Computed values

Calculations on a peroxo species hosting self-trapped holes (charge state +2) in reduced-density a-InGaZnO4 (5.53 g/cm³) (on atoms within a few Å of an O site at the VBM, initially bonded to Zn (1.89 Å), Zn (1.91 Å) and In (2.13 Å)) with HSE06 hybrid DFT (remark: a learned potential made the glass; not checked against measurements, and a related check on crystals missed; one site in one model) yield a (2+/0) CTL below the CBM of 1.79 eV and a (2+/0) CTL above the VBM of 0.58 eV.